{"compound": "Nb(110) slab, initially bare, with Br surface coverage of 4.3 atoms per square nanometre", "system": "reaction HBr(g) → Br(surface) + 1/2 H2(g), 0.92 nm² slab cell", "method": "r²SCAN+rVV10", "remark": "this method missed its lab check", "avg. reaction energy, zero to current coverage [eV]": -2.98}
{"compound": "an SnS-type monolayer of Sn2SeTe (Sn and Se above, Sn and Te below)", "system": "lowest form kept from a search in a 2×2 cell, on the polar form's lattice, space group P1", "method": "r²SCAN+rVV10", "remark": "not checked against measurements; only roughly relaxed, and may have returned to the polar or another known form", "energy difference ΔE relative to the polar phase [meV per 4-atom cell]": 12.00, "magnitude of ΔV across it [V]": 0.01, "thickness d (outermost atomic plane to outermost atomic plane) [angstrom]": 2.91}
{"compound": "TiN(111) with NH adsorbed at 100% of the lattice positions that the next N atoms would occupy", "system": "Al atom (in C2H6Al; bonded to 2 C, and to 2 N of the surface) of the adsorbed product of the step N-H* + AlMe3 → N-AlMe2* + CH4, coverage 1.08 × 10¹⁴ cm⁻²", "method": "RPBE ΔSCF on r²SCAN+rVV10 geometries", "remark": "not checked against measurements; an idealized termination; the product may have lower forms", "core-level Al 2p3/2 binding-energy shift (relative to Al bonded to 3 C in gaseous AlMe3, after adding the adsorbate-free surface's work function) [eV]": -3.87}
{"compound": "aqueous conversion of [Ce(C5H7O2)(OH)(H2O)6]²⁺ (tricapped trigonal prismatic, singlet, ligand bound by 2 carbonyl O) to [Ce(C5H7O2)(OH)(H2O)5]²⁺ (dodecahedral, singlet, ligand bound by 2 carbonyl O)", "system": "balanced by liquid water; ligand, in any protonation state: acetylacetonate", "method": "PBE0-D3(BJ)/SMD//B3LYP-D4 with no outer waters", "remark": "not checked against measurements", "standard ΔG at 25 °C [kJ mol⁻¹]": -14.9}
{"compound": "W at the Σ5 (001) twist grain boundary in fcc Rh", "system": "substituting for Rh, 2.77 solute atoms per nm²", "method": "PBEsol + Landauer transport", "remark": "the same calculation in r2SCAN missed its lab check on pure metals' clean boundaries; the solute changed the boundary's structure; may not be converged", "ΔRA relative to the clean boundary [fΩ m²]": 0.094, "RA product [fΩ m²]": 0.515, "mean electron reflection probability [%]": 54.9, "Landauer conductance per unit area [×10¹⁵ S/m²]": 1.066}
{"compound": "the reaction Ti(N(CH3)2)2Cl2* + Si* → Ti(N(CH3)2)2Cl* + SiCl* on Si-terminated C49-TiSi2(021) (axes a < c < b)", "method": "optB88-vdW//rev-vdW-DF2", "remark": "this method puts whole depositions too far uphill", "reaction energy for separately adsorbed reactants and products [eV]": -0.14}
{"compound": "Rh interstitial in a-TiSi2O6", "system": "EF = (E_VBM + E_CBM)/2", "method": "r2SCAN meta-GGA", "remark": "not checked against measurements; a learned potential made the glass", "lowest-energy charge state [e]": 1}
{"compound": "(CH3)2NNH2 on Mo(110) with 1.7 preadsorbed C6H6 per nm²", "system": "slab cell with a surface area of 1.75 nm²", "method": "r²SCAN+rVV10//rev-vdW-DF2", "remark": "the same calculation in rev-vdW-DF2 missed its lab check on clean surfaces", "adsorption energy (negative values indicate binding) [eV]": -1.50}
{"compound": "gaseous HfMeCl3", "system": "name: trichloro(methyl)hafnium", "method": "G0W0@ωB97X-D3(BJ)//ωB97X-D3(BJ)", "remark": "not checked against measurements", "EB of occupied level 7 (numbered from the HOMO, degenerate levels grouped) [eV]": 14.5, "EB of occupied level 8 (numbered from the HOMO, degenerate levels grouped) [eV]": 22.2, "EB of occupied level 9 (numbered from the HOMO, degenerate levels grouped) [eV]": 24.8}
{"compound": "reaction H2O + Sn(OH)3(NHSnF3) → Sn(OH)3(NH2) + SnF3(OH) in aqueous solution", "system": "undissociated species, c = 1 mol/L, pure H2O as implicit solvent only", "method": "r²SCAN-D4/SMD//B3LYP-D4", "remark": "checked against only a few measurements", "ΔG of reaction (25 °C) [kJ mol⁻¹]": -12.0}
{"compound": "the reaction Zr(CH3)2Cp2* + H* → Zr(CH3)Cp2* + CH4* on Si-terminated ZrSi2(021) (axes c < a < b)", "method": "harmonic transition-state theory on r²SCAN+rVV10//rev-vdW-DF2", "remark": "the same calculation in rev-vdW-DF2 missed its lab check on barriers", "log10 of the forward rate coefficient in s⁻¹ per surface site at 200 °C, for unit coverages of the reactants": -3.0, "log10 of the forward rate coefficient in s⁻¹ per surface site at 300 °C, for unit coverages of the reactants": -0.3, "log10 of the forward rate coefficient in s⁻¹ per surface site at 400 °C, for unit coverages of the reactants": 1.6, "log10 of the reverse rate constant in s⁻¹ at 300 °C, per site at unit coverages": -4.8}
{"compound": "Si-N bond scission by aqueous H3PO4 in SiF3-N(SiH3)2 (a model cluster for Si3N4)", "system": "without additional explicit water molecules, etchant 1 mol L⁻¹, associative route", "method": "DLPNO-CCSD(T)/CBS//B3LYP-D4 plus ωB97M-V/SMD solvation", "remark": "this method missed its lab check; ωB97M-V's Si-N barriers are far below those from measured etch rates", "maximum Gibbs energy rise from the reactants or any minimum to a later transition state at 25 °C [kJ mol⁻¹]": 54.0, "log₁₀(k_TST/s⁻¹) per bond (25 °C, [etchant] = 1 M)": 3.3}
{"compound": "single Si adatom on the Ta(100) surface", "method": "r²SCAN+rVV10", "remark": "this method missed its lab check on barriers", "adatom migration barrier for hopping in the most favourable direction [eV]": 2.459, "exchange diffusion barrier with a surface atom [eV]": 2.583}
{"compound": "monoclinic HfO2", "space_group": "P21/c", "system": "S on O's site next to interstitial H, on the O site with 3 Hf neighbours at a mean 2.08 Å, net spin 0 μB at charge +1 and 1 μB at charge 0", "method": "HSE06 hybrid DFT", "remark": "one charge is never the lowest (negative U); the host also self-traps holes; such energies were too low in their lab check", "vertical optical emission energy, defect to valence band, charge 0 before capture [eV]": 4.40}
{"compound": "zircon (ZrSiO4)", "system": "Si vacancy, M_tot = 0 μ_B at q = -2, M_tot = 1 μ_B at q = -3, metastable state at q = -3", "method": "DD-r²SCAN", "remark": "one charge is never the lowest (negative U); such barriers missed their lab check, and real ones can be far lower", "classical electron-capture energy barrier from the crossing of the configuration-coordinate curves, initial charge -2 [eV]": 0.03, "Marcus activation energy for electron capture by the defect in charge state -2 [eV]": 0.02}
{"compound": "thermal atomic layer deposition of RhSi from [RhCl(CO)2]2 and then Si2H6 on the silicon-terminated RhSi(011) surface (MnP structure, b < a < c)", "system": "doses: 10 Pa for 2 s then 100 Pa for 10 s, with 5 s purges", "method": "a mean-field microkinetic model on r²SCAN+rVV10//rev-vdW-DF2 (worse than guessing on published processes)", "remark": "this model missed its lab check; growth from the precursor alone may be false; the model has no sink for the precursor's carbon, so any that stays limits growth; some by-products' volatility is assumed; saturation is unsure, as dense layers rebuild the surface; self-limited growth, with solid SiC favoured", "net Rh loading per cycle at T = 200 °C [atoms/nm²]": 0.95, "net Si loading per cycle at T = 200 °C [atoms/nm²]": 1.3}
{"compound": "Mg-substituted GaP (F-43m, 3.12% Mg occupancy on the Ga site, 7.7×10²⁰ cm⁻³)", "system": "periodic dopants in charge state q = 0, undoped lattice parameters from r2SCAN, w/o SOC", "method": "TASK on r²SCAN geometries", "remark": "not checked against measurements", "doped-to-undoped band velocity ratio at the Fermi surface, corrected for supercell band folding": 0.94, "band-unfolding weight on the Fermi surface [%]": 93, "Mg contribution to the band at the Fermi level [%]": 0.6, "projection of the pristine host band onto the atom the dopant replaces, at the Fermi surface [%]": 0.8}
{"compound": "bare β-Ga2O3(010)", "system": "ordered monolayer of the thiol C8H18S (R-SH → RS* + H*, R = octyl, H* on a surface anion), 1.46 molecules per nm², 1 per cell", "method": "optB88-vdW on rev-vdW-DF2 geometries", "remark": "not checked against measurements; the uncoated surface has a lower, rebuilt form", "ΔE_rxn per molecule (vs uncoated surface + gas, negative if favourable) [eV]": -3.74}
{"compound": "freestanding (001)-oriented ZrO2 thin film 6 cation layers thick, cut from the ferroelectric orthorhombic Pca2_1 phase", "system": "polar axis along c, 1×2 supercell (53 Å²) with 2 OH⁻ adsorbed on the positive surface and 2 H⁺ on the negative surface, 2 Sc substituting for Zr and 1 oxygen vacancy, dopants in the outermost cation layer of the positive polar surface", "method": "PBEsol on r²SCAN+rVV10 geometries", "remark": "not checked against measurements; includes a lasting rearrangement of the host", "E_sol, Sc from bixbyite Sc2O3, monoclinic ZrO2 given off [eV per Sc]": -0.025}
{"compound": "one Pb atom on free-standing monolayer 1H-MoS2 with three empty S columns about one ring", "system": "where it lands", "method": "r²SCAN+rVV10", "remark": "this method missed its lab check", "normal distance to the central plane of the 2D layer [angstrom]": 2.50}
{"compound": "substoichiometric polar Pca2_1 Hf0.5Zr0.5O2 with uncompensated oxygen vacancies occupying 3.12% of the O sublattice", "system": "(001) film, biaxial strain ε = -2%, one Hf16Zr16O62 quasirandom cell, lowest-lying unconstrained +P to −P path found, 32 f.u.", "method": "r²SCAN+rVV10", "remark": "not checked against measurements; a path that begins at a vacancy wasn't tried", "transition-state energy for polarization switching, relative to the initial polar state [meV per formula unit]": 31.5}
{"compound": "gaseous BMe2Ph", "system": "name: dimethyl(phenyl)borane", "method": "binary-encounter-Bethe (BEB) theory on Hartree-Fock orbitals with an ωB97M-V threshold", "remark": "this method missed its lab check", "maximum of the total ionization cross section σ_ion(E) for electron collisions [Å²]": 20.1}
{"compound": "c-BAs", "system": "interstitial Sn (Sn_i) diffusion, path: the lowest for long-range travel, charge 0", "method": "r2SCAN meta-GGA", "remark": "not checked against measurements", "migration barrier [eV]": 2.78, "activation volume for migration (positive when the barrier increases with pressure) [Å³]": -6.4, "rate of change of the diffusion barrier with equibiaxial tensile strain in the (001) plane, lowest value over orientations [meV/%]": 52, "strain derivative of the migration barrier for biaxial strain in the (001) plane (tensile positive), maximum over orientations [meV/%]": 156, "lowest (signed) strain coefficient of the migration energy among orientations, under uniaxial tension along [110] [meV/%]": 20, "upper limit over orientations of the slope of hopping barrier versus tensile strain, uniaxial loading along [110] [meV/%]": 102}
{"compound": "amorphous gallium-zinc oxide (5:1 Ga:Zn)", "system": "O atom (bonded to 3 Ga and 1 Zn; 2.73 Å from the defect) at interstitial H (charge -1; as H on metal; nearest metals Ga at 1.6 Å, Zn at 2.0 Å, Ga at 3.1 Å, Zn at 3.1 Å and Zn at 3.2 Å)", "method": "HSE06 on r²SCAN geometries", "remark": "such values missed their lab check; a learned potential made the glass; usually not the lowest form at this charge; includes a lasting rearrangement of the glass", "¹⁷O quadrupolar coupling constant C_Q [MHz]": 2.00}